Simulation summary

1. tetragonal As1 In4 P2 Sb1 (space group #82): r2SCAN formation enthalpy -0.32 eV atom⁻¹
2. orthorhombic Sc2 Se4 Ti1 (space group #65): PBEsol formation enthalpy -1.55 eV atom⁻¹
3. orthorhombic C1 Ge2 Si5 (space group #38): PBEsol+SOC (remark: doubtful: it includes the strain energy of another functional's geometry) formation enthalpy 0.28 eV atom⁻¹
4. triclinic K1 S3 Sn1 (space group #2): r2SCAN formation enthalpy -0.83 eV atom⁻¹
5. orthorhombic N2 Sc1 Y1 (space group #59): PBEsol formation enthalpy -1.94 eV atom⁻¹
6. KLiTlSb (space group R3m): HSE06 (remark: doubtful: it includes the strain energy of another functional's geometry) formation enthalpy -0.44 eV atom⁻¹
7. tetragonal Mo2 Ru1 Ti2 (space group #139): r2SCAN formation enthalpy -0.46 eV atom⁻¹
8. orthorhombic Nb1 Pd1 (space group #51): r2SCAN formation enthalpy -0.27 eV atom⁻¹